DFT results

Calculations on AuCu2GaS4 in P1 with DFT-PBEsol yield a volume of 18.7 Å³/atom. With DFT-r2SCAN, we obtain for VFePd4 in Cmmm (with the lattice vectors of NbFePd4) (remark: doubtful) a net moment of 0.00 μB/atom. With SevenNet-l3i5 (machine-learned potential), we obtain for Sn4C2TeSe in P-6m2 (remark: doubtful: it relaxed to a cell whose proportions differ from the given one's by over 8%; without LO-TO splitting) a top optical phonon of 333 cm-1. Calculations on RuCu2Al3 in P-3m1 with BEEF-vdW yield an elastic constant C33 of 267.5 GPa, an elastic constant C44 of 48.42 GPa, a Poisson's ratio (Hill average) of 0.311, a longitudinal speed of sound in a polycrystal of 5.951 km/s, a transverse speed of sound in a polycrystal of 3.117 km/s and an elastic Debye temperature of 436.1 K. With MACE-MPA-0 (machine-learned potential), we obtain for MnRhCoGe in F-43m a longitudinal speed of sound in a polycrystal of 5.480 km/s, a transverse speed of sound in a polycrystal of 2.408 km/s and an elastic Debye temperature of 343.3 K. Calculations on BeHg3STe3 in Amm2 with DFT-PBEsol yield a volume of 28.8 Å³/atom. With DFT-r2SCAN, we obtain for Pt3Au7 in Amm2 a volume of 16.8 Å³/atom. With MS-PBEl, we obtain for ScRh4In3 in Pmmm an energy of formation of -0.64 eV/atom. With DFT-r2SCAN, we obtain for BaSrO4 in C2/m (remark: doubtful: it includes the strain energy of another functional's geometry) an energy of formation of -2.10 eV/atom. With DFT-HSE06, we obtain for AgBC4PN3 in R3m (ε_[11-20] = -2.4%, uniaxial) a calculated smallest direct gap of 5.184 eV, an energy relative to the unstrained cell of 0.576 meV/atom and a uniaxial stress, positive in tension of -0.314 GPa. With OFR2, we obtain for Rh2CuAl in P2/m (remark: doubtful) a mean Fermi velocity of 4.174 10⁵ m/s. Calculations on Fe3CoPt2 in P2/m (under biaxial strain of -3.6% in the (010) plane) with DFT (LDA) yield a net moment of 1.77 μB/atom. Calculations on ZrSn2PtSe8 in P2/m (at 4 GPa) with LAK yield a calculated band gap of 0.45 eV. Calculations on Mn4P3 in C2/m with PET-OMat-S (machine-learned potential) yield a bulk modulus of 134 GPa. With WC, we obtain for Ti3Cu in Pm-3m (-0.5% biaxial strain in the (110) plane) a density of states within about 0.2 eV of the Fermi level of 1.656 states/eV per atom and a mean Fermi velocity of 1.662 10⁵ m/s. With DFT-HSE06, we obtain for beryllium peroxide in Pa-3 a calculated smallest direct gap of 7.093 eV.